{"compound": "substrate-free ZrO2 film 8 cation layers thick, cut parallel to the (110) plane of the tetragonal P42/nmc crystal", "system": "indexed with a = 3.6 Å, b = 3.6 Å, c = 5.2 Å, no adsorbates", "method": "r2SCAN+rVV10", "remark": "not checked against measurements; it may have no barrier to the lower form; only metastable", "longitudinal surface stress along the 5.08 Å edge of the surface cell (negative if compressive) [N/m]": 4.23, "diagonal component of the surface stress tensor perpendicular to the 5.08 Å lattice vector (tension taken as positive) [N/m]": 8.29, "absolute in-plane shear surface stress parallel to the 5.08 Å cell edge [N/m]": 0.05}